compound; symmetry; functional; result; experiment
Sb₂O₃; No. 36; r2SCAN+rVV10; "density 5.63 g/cm³; cohesive energy 4.26 eV/atom"; Sb2O3 (phase not stated): density = 5.67 g/cm³ (printed as specific gravity), cohesive energy = 4.0547 eV per atom (0 K)
KNaCuAs; Pmma; HSE06; computed least direct gap 1.20 eV; -